At the r2SCAN+D4 level, monoclinic Bi3SbS6 [P2_1/m] shows a volume of 26 Å³/atom.

According to r²SCAN, a hydrogen interstitial defect in rocksalt ScN has a binding energy of one added H atom of -1.06 eV, a volume that one added H atom takes up of 2.6 Å³ and a change of the cell's net moment with one H atom added of 0.00 μB.